crystal  system  functional  result
pristine RuAl(110)  recoil ejection of Ru from the surface, kick along the outward normal to the Ru atom, which has 4 Ru-Ru and 6 Ru-Al bonds to the surface and is outermost, 1.00 nm² cell at 0 K, one trajectory after a recoil of 7.863 eV  r²SCAN molecular dynamics  force pulling the Ru back (at 14.7 fs) 2.35 eV/Å; force pulling the Ru back (at 27.36 fs) 2.60 eV/Å; force pulling the Ru back (at 44.26 fs) 2.57 eV/Å; force pulling the Ru back (at 63.91 fs) 2.46 eV/Å; force pulling the Ru back (at 83 fs) 2.21 eV/Å; force pulling the Ru back (at 114.17 fs) 1.49 eV/Å
initially bare Ru(0001), then modified (added O: 4.0 per nm²)  recoil ejection of Ru from the surface, kick along the outward normal to the Ru atom, which has 9 Ru-Ru and 1 Ru-O bonds to the surface and lies 1.13 Å below the highest atom, 0.76 nm² cell at 0 K, one trajectory after a recoil of 9.804 eV  r²SCAN molecular dynamics  force pulling the Ru back (at 127.15 fs) 1.08 eV/Å; force pulling the Ru back (at 163.15 fs) 0.46 eV/Å